Computed values

## Ca2NiIr3Sn4 [P-4m2], 193Ir Mössbauer spectrum
r²SCAN results
mean isomer shift against Ir metal: 0.21 mm/s

## Ir2Zr3Y [No. 26], Mössbauer hyperfine parameters of 193Ir
r²SCAN results
mean isomer shift against Ir metal: 2.40 mm/s

## BaIrSi2 [C2221], 193Ir Mössbauer spectrum
r²SCAN results
mean isomer shift against Ir metal: 0.14 mm/s

## PdIrRu [No. 156], Mössbauer hyperfine parameters of 193Ir
r²SCAN results
mean isomer shift against Ir metal: 0.41 mm/s

## Al4GaIr5 [No. 123], Mössbauer hyperfine parameters of 193Ir
r²SCAN results
mean isomer shift against Ir metal: -0.69 mm/s

## Ir6ZrSc5 [No. 71], Mössbauer hyperfine parameters of 193Ir
r²SCAN results
mean isomer shift against Ir metal: 1.20 mm/s

## IrP2O7 [No. 2], Mössbauer hyperfine parameters of 193Ir
r²SCAN results
mean isomer shift against Ir metal: -1.51 mm/s

## Ir3Ca2Si5 [No. 15], Mössbauer hyperfine parameters of 193Ir
r²SCAN results
mean isomer shift against Ir metal: 0.47 mm/s

## Ir2CaSb2 [No. 129], Mössbauer hyperfine parameters of 193Ir
r²SCAN results
mean isomer shift against Ir metal: -0.61 mm/s

## VIr3In2 [P4/mmm], 193Ir Mössbauer spectrum
r²SCAN results
mean isomer shift against Ir metal: -0.23 mm/s

## Sc6MgIr5 [Immm], 193Ir Mössbauer spectrum
r²SCAN results
mean isomer shift against Ir metal: 1.34 mm/s

## PtIr3La2As4 [No. 115], Mössbauer hyperfine parameters of 193Ir
r²SCAN results
mean isomer shift against Ir metal: -0.30 mm/s

## Ir12Ca2P7 [No. 147], Mössbauer hyperfine parameters of 193Ir
r²SCAN results
mean isomer shift against Ir metal: -0.88 mm/s

## GaIr2BaSi [No. 129], Mössbauer hyperfine parameters of 193Ir
r²SCAN results
mean isomer shift against Ir metal: 0.55 mm/s

## SnIr6Sc5 [No. 71], Mössbauer hyperfine parameters of 193Ir
r²SCAN results
mean isomer shift against Ir metal: 0.55 mm/s

## IrNd3O7 [No. 14], Mössbauer hyperfine parameters of 193Ir
r²SCAN results
mean isomer shift against Ir metal: -0.14 mm/s